{"compound": "amorphous InGaZnO4 quenched at 3 K/ps", "system": "O atom (bonded to 1 In, 2 Ga and 1 Zn; 2.57 Å from the defect) at an O vacancy holding one H (charge +1; as H on metal; the missing O was bonded to 3 In and 1 Zn; nearest metals In at 2.1 Å, In at 2.1 Å, In at 2.5 Å, Zn at 2.7 Å and Ga at 3.1 Å)", "method": "r²SCAN", "remark": "such values missed their lab check; a learned potential made the glass", "¹⁷O quadrupole coupling C_Q (eQV_zz/h) [MHz]": 2.03, "η (EFG)": 0.55}